We ran r²SCAN on Cu<sub>2</sub>Y<sub>7</sub>Te<sub>2</sub> (Imm2, orthorhombic) and found that its elastic constant (C44) is 28.7 GPa, its elastic constant (C55) is 31.5 GPa and its elastic constant (C66) is 44.6 GPa.
When FeLiSi<sub>2</sub>O<sub>6</sub> (P2<sub>1</sub>/c, monoclinic) is calculated with r2SCAN+U, the bulk over shear modulus is 1.40, the longitudinal sound speed is 7.35 km/s, the transverse sound speed is 4.44 km/s, the mean sound speed is 4.91 km/s, the Debye temperature is 670 K and the minimum lattice thermal conductivity is 1.9 W/(m K).
We ran r²SCAN on ScCu<sub>3</sub>O<sub>6</sub> (Cmmm, orthorhombic) and found that its electron density of states mass is 11 m_e, its effective density of conduction states at 300 K is 9e+20 per cm³, its distance to the next conduction band of its spin is 0.00 eV, its hole mass is 1.8 m_e, its hole density of states mass is 5.2 m_e and its effective density of valence states at 300 K is 3e+20 per cm³.
We ran r2SCAN + spin-orbit coupling on Al<sub>2</sub>InRbBr<sub>8</sub> (R-3, rhombohedral) and found that its r2SCAN gap with the coupling is 3.91 eV.
When Al<sub>2</sub>Rb<sub>2</sub>Sb<sub>3</sub> (C2/m, monoclinic) is calculated with r2SCAN+rVV10, the formation energy is -0.4 eV per atom.
When ZnPt<sub>7</sub>Si<sub>2</sub> (I4/mmm, tetragonal) is calculated with r²SCAN, the states at Fermi level with spin-orbit coupling is 0.42 per eV per atom and the cohesive energy with spin-orbit coupling is 5.26 eV/atom.
We ran r2SCAN+rVV10 shifted to the HSE06 gap on Fe<sub>2</sub>FrS<sub>3</sub> (Cmcm, orthorhombic) and found that its theoretical onset above band gap is 0.02 eV, its onset of direct absorption at 10 per μm is 2.62 eV, its direct absorption at 589 nm is 0.00 per μm and its efficiency of an ideal solar cell 0.5 μm thick by direct absorption is 12.3 %.
We ran r²SCAN on CaAuZn (Pnma) and found that its volume is 21 Å³ per atom.